First-principles data

CoNi3O4 (P2/m, #10) (+1.5% strain applied along the [100] axis) was studied in PBEsol, where its lattice constant a equals 5.156 Å, its lattice constant b equals 2.864 Å, its lattice constant c equals 5.067 Å, its density equals 7.028 g/cm³, its mean distance to the nearest neighbour equals 2.059 Å and its shortest distance from O to its first shell of neighbours equals 2.057 Å.
Cr2Se3O9 (P63/m, #176) was studied in PBE+U, where its lattice constant a equals 8.097 Å and its lattice constant c equals 7.478 Å.
NbMo (Cmmm, #65) (pressurized to 16 GPa) was studied in r2SCAN, where its density of states within about 0.2 eV of the Fermi level equals 0.546 states/eV per atom and its mean Fermi velocity equals 8.567 10⁵ m/s.
CsKSiF6 (F-43m, #216) (uniaxially strained by +1.5% along [110], zero transverse strain) was studied in PBEsol, where its energy relative to the unstrained cell equals -0.151 meV/atom and its uniaxial stress, positive in tension equals 0.381 GPa.
A sheet of Hf3S5Te (+6% biaxial strain in its plane) was studied in r2SCAN (remark: doubtful), where its ionization potential equals 6.60 eV.
Within PBE, InCuGa2O4 (P-6m2, #187) is found to have a lattice constant a of 3.027 Å, a lattice constant c of 12.39 Å, a density of 6.448 g/cm³ and a mean distance to the nearest neighbour of 1.998 Å.
Ba2BiTaO6 (Amm2, #38) was studied in MACE-MPA-0 (machine-learned potential), where its volume equals 17.3 Å³ per atom.
CdHgBr2I2 (P-4m2, #115) was studied in PET-OMAD-S+D3(BJ) (machine-learned potential), where its formation energy equals -0.74 eV per atom.